double perovskite NiMnIn2O6 by r2SCAN+U, averaged at 300 K -> average hole effective mass 1.62 m_e
As4 Br4 Cd5 Hg3 (Pmm2, #25) by r2SCAN+rVV10, averaged at 300 K -> average hole effective mass 0.55 m_e
monoclinic As2Se3 by r2SCAN+rVV10, without spin-orbit coupling, averaged at 300 K, over all directions -> average hole effective mass 0.79 m_e
K4TeO5 (P-1) by r2SCAN, averaged at 300 K, over all directions -> average hole effective mass 9.05 m_e